1. CsKPtTe2 (Imm2, No. 44): HISS computed band gap 2.0 eV
2. ZrMo2SiC4 (P3m1), Ta substituting for Zr, 1 in 4: r²SCAN density of states within about 0.4 eV of the Fermi level 0.317 states/eV per atom
3. Ti5C2N3 (Immm, No. 71): PBEsol lattice constant a 2.998 Å, lattice constant b 4.238 Å, lattice constant c 14.99 Å, density 5.323 g/cm³, mean distance to the nearest neighbour 2.107 Å, mean distance from C to its 6 nearest neighbours 2.116 Å
4. Ga4AlP4As (I-4m2, No. 119), neutral Al antisite on the P site (AlP) (next to 2 Al and 2 Ga), 50-atom cell: HSE06 computed widest gap near the Fermi level 0.710 eV, computed gap between filled and empty levels 0.506 eV, net spin moment of the cell 2 μB, largest spin moment on one atom 0.292 μB
5. SnSO5 (C2/c): HSE06 (remark: doubtful) hole mass (harmonic mean over directions) 4.201 m_e
6. Mg9Si5 (P63/m): optPBE-vdW density of states within about 0.4 eV of the Fermi level 0.103 states/eV per atom
7. RbYIn2I6 (R3, No. 146), neutral Y self-interstitial (Y_{i}), 30-atom cell: LDA net spin moment of the cell 0.990 μB, largest spin moment on one atom 0.293 μB
8. MgWPd6 (P4/mmm, No. 123), neutral missing Pd atom (VPd) (next to 2 Mg, 8 Pd and 2 W), 32-atom cell: HSE06 density of states within about 0.4 eV of the Fermi level 0.313 states/eV per atom
9. AgCuIn2Se4 (I-42m), (100) surface, 14.8 Å film: PBEsol surface energy 0.8 J/m²
10. LuMoO4Cl (P-1, No. 2), (001) face, 13.0 Å film: r²SCAN+SOC ionization potential 8.3 eV
11. Nb4PdPt3Ge4 (Pm, No. 6): PBEsol density of states within about 0.4 eV of the Fermi level 0.626 states/eV per atom, shear modulus (Hill average) 69.17 GPa, Young's modulus (Hill average) 187.1 GPa, highest zone-centre vibration of the computed cell 277.3 cm⁻¹, energy of mixing from NbPtGe and NbPdGe in the Pnma structure -3.373 meV/atom, Poisson's ratio (Hill average) 0.352
12. Sr2MoO5 (C2/m): HSE06 computed widest gap near the Fermi level 3.808 eV, computed gap between filled and empty levels 3.808 eV